Computed values

Sr2CaTe3 in P-3m1; r²SCAN+rVV10; rms thermal displacement of Sr atoms parallel to c at 298 K: 0.108 Å; rms displacement of Sr perpendicular to c at 298 K: 0.105 Å; rms thermal displacement of Ca atoms parallel to c at 298 K: 0.110 Å; rms displacement of Ca perpendicular to c at 298 K: 0.111 Å; rms thermal displacement of Te atoms parallel to c at 298 K: 0.103 Å; rms displacement of Te perpendicular to c at 298 K: 0.103 Å